Computed values

RPBE on rescaled rev-vdW-DF2 geometries gives diffusion of N toward the bulk at the Co/Si-terminated CoSi(100) surface (1.3 × 10¹⁴ N atoms/cm², migration from the most favorable site no deeper than 2.15 Å to the most favorable one 2.15–4.3 Å deep) (remark: not checked against measurements; a lower route may have been missed) a zero-point-exclusive overall barrier height of 1.64 eV.

r2SCAN+rVV10 on rescaled rev-vdW-DF2 geometries predicts that inward diffusion of N at the stepped Ir(211) surface (the most weakly bound atom of an adsorbed layer of 9.6 N atoms/nm² (7 per cell), with the others left on the surface, from its most stable site up to 2.15 Å deep to that 2.15 to 4.3 Å deep) (remark: not checked against measurements) has a zero-point-exclusive overall barrier height of 1.81 eV.

rev-vdW-DF2//r2SCAN+rVV10 gives the etch step *ZrF2 + *O + HF(g) + HF(g) → *ZrF2-F + *O-H + HF(g) (HF splitting its H-F bond over ZrF2 and O, with a second HF as the proton's relay) on fluorinated monoclinic ZrO2(001), with 7.5 bridging F per nm² (cell area 1.07 nm²) (remark: not checked against measurements; no saddle was found; the barrier from the intact adsorbed state is unknown) an overall Ea (max. rise from any state to a later one, incl. desorption) of 0.56 eV.

BEEF-vdW on rescaled rev-vdW-DF2 geometries gives oxygen in-diffusion at Pt(111) (weakest-bound atom of a 10.6 atoms/nm² O adlayer (5 per supercell), from its preferred adsorption site to its preferred subsurface site in the top 2.15 Å, others still adsorbed) (remark: not checked against measurements; the layer reconstructs the surface, and other reconstructions may be lower) a zero-point-exclusive overall barrier height of 1.64 eV.

BEEF-vdW on rescaled rev-vdW-DF2 geometries predicts that outward N diffusion at the mixed Si/Ti-terminated (131) surface of C54-TiSi2 (a < b < c convention, 1.4 N nm⁻², emergence from the most stable subsurface site at depth ≤ 2.15 Å to the most stable surface site) (remark: not checked against measurements) has a zero-point-exclusive overall barrier height of 0.00 eV.

ωB97M-V//r2SCAN+rVV10 gives the reaction O-Sn(iPr)(NMe2)2* + H2O → O-Sn(iPr)(NMe2)(OH)* + HNMe2 (co-reactant's ligand exchange; following O-H* + Sn(iPr)(NMe2)3 → O-Sn(iPr)(NMe2)2* + HNMe2; the grafted Sn is bonded to one O and two OH of the surface) on hydroxylated β-Ga2O3(010), with 5.8 terminal OH and 5.8 bridging OH per nm² (1.37 nm² cell) (remark: r2SCAN+rVV10 missed its lab check on barriers; a barrierless path may exist; a higher saddle may lie on the way; other bonds change too; the barrier may be largely the molecule's release from another site; the path ends above the lowest product, and the step's own rise may be far lower; the reference surface relaxed to a lower form) an effective energy barrier including the desorption step (largest climb from any state to any later state) of 1.42 eV.

ωB97M-V//r2SCAN+rVV10 predicts that the ligand transfer F* + BF2Cl → Cl* + BF3, which hands Cl to a top Li atom (originally bonded to 5 F) on LiF(100) (1.18 nm² supercell) (remark: r2SCAN+rVV10 missed its lab check on barriers; a lower path may exist; the product has a lower form; the saddle may be that of another motion) has an overall activation barrier including product desorption (maximum energy increase from any state to a subsequent one) of 2.21 eV.

HSE06-D3(BJ)//r2SCAN+rVV10 with a ωB97M-V cluster correction gives the etch step (*Si)2(*SiH)Si• + FNO(g) → (*Si)2(*SiH)SiF + NO(g) (the dangling bond taking F from FNO) on Si(100)-(2×1):H with one H per dimer atom (cell area 1.18 nm²) (remark: r2SCAN+rVV10 missed its lab check on barriers; no saddle was found; other bonds change too; semilocal DFT tends to lower or remove radicals' barriers) an overall Ea (max. rise from any state to a later one, incl. desorption) of 1.50 eV.

RPBE on rescaled rev-vdW-DF2 geometries gives inward diffusion of H at the Al-terminated θ-CuAl2(001) surface (1.4 H atoms/nm², from its most stable site up to 2.15 Å deep to that 2.15 to 5 Å deep) (remark: not checked against measurements) a zero-point-exclusive overall barrier height of 0.25 eV.

BEEF-vdW on rescaled rev-vdW-DF2 geometries gives outward diffusive transport of F at the mixed Si–Ti termination of Ti5Si3(0001) (F coverage 10.4 nm⁻² (5 per cell), least strongly bound atom, lowest-energy site at depth 2.15–4.3 Å → lowest-energy subsurface site at depth ≤ 2.15 Å, others stay on the surface) (remark: not checked against measurements) a zero-point-exclusive overall barrier height of 0.99 eV.

HSE06-D3(BJ)//r2SCAN+rVV10 gives the reaction CoCp(CO)2 → Co(C5H5)(CO)* + CO (neutral ligand's displacement) on hydroxylated α-Al2O3 substrate, (0001) face, bridging OH site density 15.3 nm⁻² (1.37 nm² supercell) (remark: not checked against measurements; a spin crossing wasn't calculated) an effective energy barrier including the desorption step (largest climb from any state to any later state) of 1.65 eV.

RPBE//r2SCAN+rVV10 predicts that the reaction Cl* + AlMe2* → AlMe2Cl (ligand's removal by a reducing agent's fragment; following AlMe2Cl → AlMe2* + Cl*; the grafted Al is bonded to two Al of the surface) on clean (111) surface of Al (1.10 nm² supercell) (remark: not checked against measurements; no saddle was found) has an effective energy barrier including the desorption step (largest climb from any state to any later state) of 0.09 eV.

rev-vdW-DF2//r2SCAN+rVV10 gives the reaction GeH3(g) + H* → GeH4(g) (abstraction by a radical) at a surface Ge atom on Ge(110) surface covered with adsorbed hydrogen (1.36 nm² supercell) (remark: r2SCAN+rVV10 missed its lab check on barriers; no saddle was found) an effective energy barrier including the desorption step (largest climb from any state to any later state) of 0.16 eV.

RPBE on rescaled rev-vdW-DF2 geometries predicts that outward diffusion of N at the Si/Ti-terminated TiSi(210) surface (axes b < c < a, 1.0 N atoms/nm², from its most stable site up to 2.15 Å deep to that on the surface) (remark: not checked against measurements; a lower route may have been missed) has a zero-point-exclusive overall barrier height of 0.68 eV.

r2SCAN+rVV10 predicts that the ligand transfer F* + BBr3 → Br* + BFBr2, which hands Br to a top Al atom (originally bonded to 6 F) on α-AlF3(01-12) at its sixfold site (1.92 nm² cell) (remark: this method missed its lab check on barriers; a more strongly bound state lies off this path) has an overall activation barrier including product desorption (maximum energy increase from any state to a subsequent one) of 1.07 eV.

RPBE//r2SCAN+rVV10 gives the ligand transfer F* + SnCl2 → Cl* + SnFCl, which hands Cl to a top Zn atom (originally bonded to 4 F and 1 O) on fluorinated w-ZnO(10-10) (11.9 F/nm²) (1.34 nm² supercell) (remark: r2SCAN+rVV10 missed its lab check on barriers; a higher saddle may lie on the way; a lower path may exist; a more strongly bound state lies off this path; no saddle was found; the surface is metastable, as it has a lower form) an overall activation barrier including product desorption (maximum energy increase from any state to a subsequent one) of 0.21 eV.

BEEF-vdW on rescaled rev-vdW-DF2 geometries predicts that oxygen in-diffusion at Ru(10-11) (10.6 O/nm² adlayer (7/cell), weakest-bound atom, subsurface ≤ 2.15 Å deep → 2.15–4.3 Å deep, most stable site of each range, rest on the surface) (remark: not checked against measurements; a host atom moved far off its site) has a zero-point-exclusive overall barrier height of 2.00 eV.

HSE06-D3(BJ)//r2SCAN+rVV10 gives the reaction O-Al(OiPr)2* + H2O → O-Al(OH)(OiPr)* + iPrOH (co-reactant's ligand exchange; following O-H* + Al(OiPr)3 → O-Al(OiPr)2* + iPrOH; the grafted Al is bonded to one O and one OH of the surface) on low-cristobalite SiO2(101) carrying 4.9 single (Q³) SiOH groups per 100 Å² (cell area 1.63 nm²) (remark: r2SCAN+rVV10 missed its lab check on barriers; the path ends above the lowest product, and the step's own rise may be far lower) an overall Ea (max. rise from any state to a later state, incl. desorption) of 2.10 eV.

r2SCAN+rVV10 predicts that the etch step (*N)2(*NH)SiCl + HCl(g) + H2O(g) → (*N)(*NH)SiCl2 + *NH + H2O(g) (HCl breaking the Si-N back bond (to *N), with H2O as the proton's relay) on β-Si3N4(0001) with 6.0 × 10¹⁴ NH2/cm² and 6.0 × 10¹⁴ NH/cm² (cell area 1.50 nm²) (remark: this method missed its lab check on barriers; a better way to the gas may need less; a higher saddle may lie on the way; a proton is already shared or passed in the adsorbed state) has an overall Ea (max. rise from any state to a later one, incl. desorption) of 3.72 eV.

r2SCAN+rVV10 gives the ligand transfer F* + B(OCH3)3 → OCH3* + BF(OCH3)2, which hands OCH3 to a top La atom (originally bonded to 9 F) on LaF3(0001) (1.33 nm² cell) (remark: this method missed its lab check on barriers; a higher saddle may lie on the way; a lower path may exist; other bonds change too; the saddle covers only a later part of the step) an overall activation barrier including product desorption (maximum energy increase from any state to a subsequent one) of 1.64 eV.

r2SCAN+rVV10 on rescaled rev-vdW-DF2 geometries gives outward B diffusion at W(100) (B_sub → B_ads at 1.2 atoms nm⁻², minimum-energy sites, subsurface site taken within the first 2.15 Å) (remark: not checked against measurements; a host atom moved far off its site; the saddle leads to a state with a displaced host atom) a zero-point-exclusive overall barrier height of 0.83 eV.

rev-vdW-DF2//r2SCAN+rVV10 predicts that the etch step *PH2 + *PH → *P + PH3(g) (PH3 forming from PH2 and a neighbouring PH; once the site has reacted with 3 HBr) on uncovered GaP (110) crystal face (cell area 1.25 nm²) (remark: not checked against measurements; a better way to the gas may need less; the initial surface may have a lower form) has an overall Ea (max. rise from any state to a later one, incl. desorption) of 1.90 eV.

r2SCAN+rVV10 on rescaled rev-vdW-DF2 geometries predicts that outdiffusion of fluorine at the NiSi2(111) surface with Si termination (F coverage 5.9 nm⁻² (3 per cell), least strongly bound atom, lowest-energy site at depth 2.58–5.16 Å → lowest-energy subsurface site at depth ≤ 2.58 Å, others stay on the surface) (remark: not checked against measurements; a whole plane shifted sideways, so it may depend on the slab's size) has a zero-point-exclusive overall barrier height of 0.75 eV.

r2SCAN+rVV10 gives the ligand transfer F* + AlCl(CH3)2 → CH3* + AlFCl(CH3), which hands CH3 to a top Sc atom (originally bonded to 5 F; already with 1 CH3 in place of as many F) on ScF3(100) at its fivefold site (1.62 nm² cell) (remark: this method missed its lab check on barriers; a higher saddle may lie on the way; a lower path may exist; other bonds change too; the product has a lower form) an overall activation barrier including product desorption (maximum energy increase from any state to a subsequent one) of 4.18 eV.